First-principles data

1. Sc2Rh4ZnGa (space group #123), neutral gallium-site vacancy (V_Ga), 32-site supercell: HSE density of states within about 0.4 eV of the Fermi level 0.320 states/eV per atom
2. TiPt2(010) (space group #71), t_film = 9.4 Å: LDA work function 4.4 eV
3. Pt2NiCu5(11-20) (space group #160), t_film = 5.3 Å: optB88-vdW net moment 0.1 μB/atom
4. Sc2RuPd(110) (space group #123), t_film = 4.6 Å: v2-sregTM work function 3.9 eV